Computed values

Within DFT (r2SCAN), a sheet of Hf3S4Se2 (remark: doubtful) is found to have an electron band mass of 0.43 mₑ.
Within DFT (PBEsol), NbTaSb2O10 (Pm) is found to have an electron band mass of 0.44 mₑ.
BaSrO2 (R-3m) (-4.5% biaxial strain in the (0001) plane) was studied in DFT (PBE), where its electron band mass equals 0.49 mₑ.
Within DFT (PBEsol), RbGeI3 (Pm-3m) (remark: doubtful: the gap is so narrow that the bands may be inverted) is found to have an electron band mass of 0.05 mₑ.
Ba2HfPbO6 (P4/mmm) (+0.75% biaxial strain in the (001) plane) was studied in DFT (PBEsol), where its electron band mass equals 0.19 mₑ.
Within rev-vdW-DF2, Sn3CdO4 (P4mm) (on the lattice of MgSn3O4) (remark: doubtful: the gap is so narrow that the bands may be inverted) is found to have an electron band mass of 0.84 mₑ.
strontium tin oxide (Imma) was studied in LAK, where its electron band mass equals 0.33 mₑ.
CdHfMoO6 (P312) was studied in vdW-DF-C09, where its electron band mass equals 1.27 mₑ.
MgCdBr2I2 (Pmm2) was studied in PBE+D3(BJ), where its electron band mass equals 0.33 mₑ.
Ba3ZnP2O (P4/mmm) was studied in PBEsol+U, where its electron band mass equals 0.42 mₑ.
Al5PAs4 (R3m) (+1% biaxial strain in the (0001) plane) was studied in DFT (PBEsol), where its electron band mass equals 0.32 mₑ.
Within DFT (PBEsol), ilmenite-type lithium metaarsenate is found to have an electron band mass of 0.53 mₑ.
Within DFT (r2SCAN), BAl3N4 (P3m1) is found to have an electron band mass of 0.35 mₑ.
CsCl-type caesium hydride (Pm-3m) (+0.75% shear strain between [110] and [001]) was studied in DFT-LDA, where its electron band mass equals 0.33 mₑ.
NaYbSe2 (R-3m) was studied in DFT (PBEsol), where its electron band mass equals 0.46 mₑ.
Zr2HfPb3O9 (P4/mmm) was studied in DFT (PBE) (remark: doubtful), where its electron band mass equals 0.28 mₑ.